| Formula | Symmetry | Functional | Theoretical VBM–CBM gap [eV] |
|---|---|---|---|
| Ga6PAs5 | C2 | HSE06 hybrid DFT | 1.5 |